Compound; Space group; Case; Theory; Bader charge on Pb for defect charge state q = +2 [e]; Bader charge on Pb for defect charge state q = +1 [e]; Bader charge on Pb for defect charge state q = 0 [e]
MgZnSe2; P-4m2; Pb on Mg's site, an ordered alloy; r2SCAN+rVV10; 1.02; 0.94; 0.89